{"formula": "monoclinic MgCd3SSe3", "sg": "Cm", "case": "Be-for-Mg substitution (BeMg), on 1 of 4 sublattice sites", "xc": "optPBE-vdW", "computed widest band gap in the vicinity of the Fermi level [eV]": 1.030, "computed gap between the highest occupied and lowest unoccupied levels [eV]": 1.030}
{"formula": "triclinic bismuth tantalate", "case": "Pt-for-Bi substitution (PtBi) (site 2 of 2), on 1 of 4 sublattice sites", "xc": "revTPSS", "net μ_spin per cell [μ_B]": 1, "maximum spin magnetic moment on a single atom [μ_B]": 0.491}
{"formula": "(100)-oriented tetragonal Cu2HgSiS4 surface", "sg": "I-42m", "case": "thickness t = 5.4 Å", "xc": "DFT-PBEsol", "mean nearest-neighbor separation [angstrom]": 2.173, "separation of the film's two opposite outermost atomic planes [angstrom]": 5.211, "smallest interatomic separation [angstrom]": 2.065}
{"formula": "monoclinic Y2AuP2O", "sg": "C2/m", "xc": "DFT-r2SCAN", "atomic volume [Å3/atom]": 18.7}
{"formula": "tetragonal YMo2Si2C", "sg": "P4/mmm", "case": "neutral Y vacancy (VY), simulation box of 48 atoms", "xc": "r2SCAN+D3(BJ)-ATM", "electronic DOS in a window of about ±0.4 eV centered on the Fermi energy [states/eV per atom]": 0.469}
{"formula": "tetragonal Ti2NiAl", "sg": "P4/mmm", "case": "neutral H interstitial (H_i), simulation box of 32 atoms", "xc": "HSEsol", "electronic DOS in a window of about ±0.4 eV centered on the Fermi energy [states/eV per atom]": 0.711}
{"formula": "orthorhombic SrZrO3 (SZO)", "sg": "Pnma", "case": "P-for-O substitution (PO) (site 2 of 2), with 4.17% phosphorus", "xc": "DFT-r2SCAN", "net μ_spin per cell [μ_B]": 1, "maximum spin magnetic moment on a single atom [μ_B]": 0.485}
{"formula": "(101)-oriented tetragonal MoPt surface", "sg": "P4/mmm", "case": "thickness t = 6.8 Å", "xc": "DFT-PBEsol", "surface energy γ [J m-2]": 2.51}